hafnium indium nitride Hf4InN2 (#63); DFT-r2SCAN; shear modulus: 94 GPa; Young's modulus: 240 GPa
ZnBe3Te4 (P-43m); DFT-r2SCAN; shear modulus: 37 GPa; Young's modulus: 90 GPa
Pd5S8 (F-43m); DFT-r2SCAN; shear modulus: 25 GPa; Young's modulus: 67 GPa
magnesium dimolybdate (#14); DFT-r2SCAN; shear modulus: 18 GPa; Young's modulus: 45 GPa
CdSiAsP (#24); r2SCAN+D4; shear modulus: 38 GPa; Young's modulus: 99 GPa
full-Heusler Fe2VGa; DFT (LDA); shear modulus: 137 GPa; Young's modulus: 351 GPa
Y2AuSn intermetallic (#38); DFT-r2SCAN; shear modulus: 42 GPa; Young's modulus: 108 GPa
erbium copper antimonide Er2CuSb4 (#115); DFT-r2SCAN; shear modulus: 37 GPa; Young's modulus: 95 GPa
erbium silicide Er5Si3 (#193); DFT-r2SCAN; shear modulus: 62 GPa; Young's modulus: 148 GPa
BaCu2GeS4 (P3121); r2SCAN+rVV10; shear modulus: 34 GPa; Young's modulus: 88 GPa
Bi7IrAs8S24 (#1); r2SCAN+rVV10; shear modulus: 15 GPa; Young's modulus: 41 GPa
wurtzite zinc monoxide; DFT-r2SCAN; shear modulus: 42 GPa; Young's modulus: 115 GPa; vs measured: shear modulus 44.2 GPa, Young's modulus 124 GPa (wurtzite)